First-principles data

1. orthorhombic SnTiPbBaO6 in Pmmm: SevenNet-l3i5+D3(BJ) (machine-learned potential) (remark: doubtful: the cell and its end members may not have kept one structure) E_mix (ref. Ba2TiSnO6 and Pb2TiSnO6, both P4/mmm) 2.756 meV/atom